RPBE//r2SCAN+rVV10 predicts that the reaction O-H* + ZrCp(NMe2)3 → O-Zr(NMe2)3* + CpH (first ligand exchange) on OH-terminated α-cristobalite SiO<sub>2</sub>(101) with 4.9 OH nm⁻² as single silanols (cell area 1.63 nm²) (remark: r2SCAN+rVV10 missed its lab check on barriers; a barrierless path may exist; a higher saddle may lie on the way) has a ΔE‡ relative to the adsorbed reactants of 1.18 eV and a transition state energy E<sub>TS</sub> referenced to the non-interacting reactants of 1.52 eV. r2SCAN+rVV10 gives the etch step (*Si)2(*SiH)SiI + HI(g) → (*Si)(*SiH)SiI2 + *SiH (HI breaking the Si-Si back bond) on (100) silicon with a 2×1 dimer reconstruction and every dimer atom singly H-terminated (cell area 1.18 nm²) (remark: this method missed its lab check on barriers; a lower path may exist) a reaction barrier measured from the adsorbed initial state of 1.58 eV, a transition state energy E<sub>TS</sub> referenced to the free reactants of 1.38 eV, an activation energy of the reverse reaction of 0.38 eV and an E<sub>a</sub>,overall (largest value of later-state energy minus earlier-state energy) of 1.58 eV. HSE06-D3(BJ)//r2SCAN+rVV10 gives the reaction Ga(C2H5)3(g) → Ga(C2H5)2* + C2H5* (dissociative adsorption; Ga(C2H5)2 goes to the Ge rest atom and C2H5 to the Ge adatom) at an adatom and the nearest rest atom (bare Ge and bare Ge) on clean germanium (111) surface with a 2×2 array of adatoms (1.66 nm² supercell) (remark: r2SCAN+rVV10 missed its lab check on barriers) an activation energy with respect to the adsorbed reactant of 0.42 eV, a relative energy of the transition state (zero = separated reactants) of -0.90 eV, a reverse reaction barrier of 1.11 eV and an overall kinetic barrier (largest cumulative energy climb between any state and a later one) of 0.42 eV. rev-vdW-DF2//r2SCAN+rVV10 gives the etch step (*O)Si(OH)3 + H2O(g) → *OH + Si(OH)4(g) (H2O breaking the last Si-O back bond, with a neighbouring group of the surface as the proton's relay; once the site has reacted with 2 H2O) on a-Si<sub>2</sub>N<sub>2</sub>O (1.7 NH<sub>2</sub> nm⁻², 3.4 OH nm⁻², 3.4 NH nm⁻²) (Si site with initial Si-O bond lengths of 1.62, 1.63, 1.63 and 1.68 Å, cleavage of the 1.68 Å bond, 1.18 nm² surface cell) (remark: r2SCAN+rVV10 missed its lab check on barriers; a barrierless path may exist; a higher saddle may lie on the way; its edge-sharing tetrahedra may be unusually reactive; one patch of a glass that a learned potential made; one site of one small amorphous model; the saddle covers only a later part of the step; the surface is metastable, as it has a lower form) a reaction barrier measured from the adsorbed initial state of 0.71 eV and a transition state energy E<sub>TS</sub> referenced to the free reactants of 0.04 eV. HSE06-D3(BJ)//r2SCAN+rVV10 gives the reaction Cl* + H* → HCl(g) (recombinative desorption) at neighbouring atoms of two dimers in one row (Ge-Cl and Si-H) on hydrogen-passivated (2×1) reconstruction of the germanium (001) surface, outside the reaction site (2.56 nm² supercell) (remark: r2SCAN+rVV10 missed its lab check on barriers; no saddle was found) an activation barrier of 2.67 eV. r2SCAN+rVV10 gives the etch step XeF2(g) → F (on 1 Ga) + XeF (near the surface, with no covalent bond to it) (XeF2 breaking its Xe-F bond) on GaP(110) at zero adsorbate coverage (1.25 nm² supercell) (remark: not checked against measurements; no saddle was found) an activation barrier relative to the initial state of 0.00 eV. RPBE//r2SCAN+rVV10 gives the ligand transfer F* + B(CH3)3 → CH3* + BF(CH3)2, which hands CH3 to a top In atom (originally bonded to 6 F) on (01-12) surface of InF<sub>3</sub> (1.17 nm² supercell) (remark: r2SCAN+rVV10 missed its lab check on barriers) a reaction barrier with respect to the adsorbed reactant of 0.06 eV, an apparent activation barrier relative to the separated reactants of 0.49 eV and an energy barrier of the back reaction from the adsorbed products of 0.63 eV. HSE06-D3(BJ)//r2SCAN+rVV10 with a ωB97M-V cluster correction gives the etch step (*C)3Si• + CH3Cl(g) → (*C)3SiCl + CH3(g) (the dangling bond taking Cl from CH3Cl) on 4H-SiC(0001), with one H on each top Si atom (0.98 nm² cell) (remark: r2SCAN+rVV10 missed its lab check on barriers; on the hexagonally stacked one of this polytype's two terraces; semilocal DFT tends to lower or remove radicals' barriers) a reaction barrier measured from the adsorbed initial state of 0.23 eV, a transition state energy E<sub>TS</sub> referenced to the free reactants of 0.02 eV, an energy barrier for the back reaction from the adsorbed product complex of 1.45 eV and a ΔE<sub>overall</sub> (maximum of later-state minus earlier-state energy, incl. desorption) of 0.23 eV.